First-principles data

W in Im-3m, migration of the N interstitial
functional: RPBE + harmonic transition-state theory on rescaled r2SCAN geometries and vibrations
remark: the same calculation in r2SCAN missed its lab check on diffusivities
log10 of the diffusion coefficient in m²/s at 100 °C: -16.6
log10 of the diffusion coefficient in m²/s at 400 °C: -12.3
log10 of the diffusion coefficient in m²/s at 800 °C: -10.3
effective activation energy of diffusivity, −k_B d(ln D)/d(1/T), at 400 °C: 0.72 eV
log10 of the diffusion pre-exponential factor D_0 (m²/s) at 400 °C: -6.9

conversion of the ring species cyclo[C(CC)CHCHC(CH2)CHCH]* to cyclo[C(CC)CHCHC(CH)CHCH]* with release of H* onto Ru(0001)
functional: RPBE//rev-vdW-DF2
barrier height from the adsorbed reactant to the transition state: 0.68 eV

surface reaction cyclo[CH(CH2CH3)CH2CH2CH2CH2]* → cyclo[C(CH2CH3)CH2CH2CH2CH2]* + H* on a CsCl-type RuSi(110) surface terminated by both Ru and Si
functional: harmonic transition-state theory on RPBE//rev-vdW-DF2
common logarithm of the rate constant of the back reaction in s⁻¹ per site, at 300 °C and unit coverages: 5.8
log10 of the probability of reaction per surface impingement from the gas at 300 °C: -23.7

CH3CHO adsorbed on the Mo (110) facet
functional: optB88-vdW//rev-vdW-DF2
remark: the same calculation in rev-vdW-DF2 missed its lab check
binding energy to the surface (negative if bound): -2.10 eV
formation energy referenced to gas-phase CH4, H2O and H2: 0.39 eV

gas-phase reaction Zn(iPr)2 → ZnH(iPr) + propene
functional: ωB97M(2)//PBE0-D3(BJ)
remark: not checked against measurements
H_TS − H_reactants at 298 K, single step: 187.8 kJ mol⁻¹

Mg-Hf co-doped h-BN-like AlN (25% Mg, 25% Hf of cation sites), constrained to be planar, zero pressure, one Al24Mg12Hf12N48 SQS
functional: r2SCAN+rVV10
remark: not checked against measurements
lattice parameter a: 3.481 Å
c lattice parameter: 4.326 Å

(Ga, Nb):ZrO2, antipolar orthorhombic Pbca, Ga/(all cations) = 6.25%, Nb/(all cations) = 6.25%, zero pressure, one Zr28Ga2Nb2O64 SQS
functional: r2SCAN+rVV10
remark: not checked against measurements
pseudocubic lattice parameter, shortest axis: 5.003 Å
median of the three pseudocubic lattice parameters: 5.062 Å
longest edge of the pseudocubic cell: 5.232 Å

amorphous In-Ga-Zn oxide (In:Ga:Zn = 1:3:2), In atom (neighbours O at 2.08, 2.10, 2.11, 2.16, 2.25 and 2.28 Å; nearest metal In at 3.08 Å), defect-free, quenched sample 3
functional: DFT (r2SCAN)
remark: not checked against measurements; a learned potential made the glass
initial-state ΔBE(In 1s) vs. the In mean in the defect-free film: -0.52 eV

diamond-cubic Ge in Fd-3m, substitutional Al impurity complexed with the O interstitial (Al_Ge–O_i), at the measured lattice, charge -1, atom: Ge with 1 O at 1.76 Å and 3 Ge at 2.42 to 2.43 Å, 1.8 Å from the defect
functional: DFT (r2SCAN)
ground-state partial charge on germanium from Bader analysis: 0.59 e
change in Ge Bader charge relative to the perfect crystal: 0.59 e

B1 LaS, r2SCAN-relaxed structure
functional: DFT (r2SCAN)
remark: without dispersion, so weakly bound layers or chains may lie too far apart
product of bulk resistivity and electron mean free path, ρ₀λ, for constant mean free path: 11.4 ×10⁻¹⁶ Ω m²

H-covered Si(110) surface, apart from the reacting sites, reaction SiHCl3(g) → SiCl3* + H* (dissociative adsorption) at two bonded surface atoms (bare Si and bare Si), slab model with a 1.25 nm² lateral cell
functional: transition-state theory on HSE06-D3(BJ)//r2SCAN+rVV10 with a ωB97M-V cluster correction
remark: r2SCAN+rVV10 missed its lab check on barriers
log10(k/s⁻¹) from the adsorbed state at 800 °C: 8.6
log10(k/s⁻¹) from the adsorbed state at 1000 °C: 9.1

reaction TiCpNCl2* → TiNCl2* + (Cp)* on N/Ti-terminated TiN(100)
functional: RPBE//rev-vdW-DF2
remark: this method puts whole depositions too far uphill
Δ_rE for separately adsorbed species: 0.55 eV

the reaction NH2N* → NH2* + N* on N-terminated ε-TaN(10-11)
functional: harmonic transition-state theory on r2SCAN+rVV10//rev-vdW-DF2
remark: the same calculation in rev-vdW-DF2 missed its lab check on barriers
log10 of the forward rate constant in s⁻¹ at 200 °C: 8.6
log10 of the forward rate constant in s⁻¹ at 300 °C: 9.5
log10 of the forward rate constant in s⁻¹ at 400 °C: 10.1
common logarithm of the rate constant of the back reaction in s⁻¹ per site, at 300 °C and unit coverages: -11.5

layered hexagonal (held flat) Al0.75Sc0.25N with Ga on 16.7% of the cation sites, stress-free, one quasi-random Al28Sc12Ga8N48 cell
functional: HSE06 on r2SCAN+rVV10 geometries
remark: this method missed its lab check
calculated band-gap energy (counting any defect levels): 3.18 eV

V_O near the interface of SiO2 and Si3N4, with SiO2 on top, d = 0.4 Å from interface 1 into a-SiO2, local coordination 2 × Si, E_F = E_V (a-Si3N4), μ ref. O2 molecule
functional: HISS
remark: one site in one model; not checked against measurements
ΔE_f, charge state +1: 5.68 eV
ΔE_f, charge state 0: 5.67 eV

amorphous SiO2 with 4.1 OH per nm², reaction CHO2* + H2 → HCOOH + H* at a full inhibitor layer of HCOOH (bound by HCOOH + OH* → CHO2* + H2O; 4.1 per nm²), 1.45 nm² cell, gas at 10 Pa
functional: transition-state theory on HSE06-D3(BJ)//r2SCAN+rVV10
remark: r2SCAN+rVV10 missed its lab check on layers' densities and losses; one patch of a glass that a learned potential made; the loss may only thin the layer; the slab has a lower form
log10(r_net / s⁻¹) per site at 150 °C, competing reactions neglected: -12.0
log10(r_net / s⁻¹) per site at 250 °C, competing reactions neglected: -9.3
log10(r_net / s⁻¹) per site at 350 °C, competing reactions neglected: -7.6
log10(r_net / s⁻¹) per site at 450 °C, competing reactions neglected: -6.3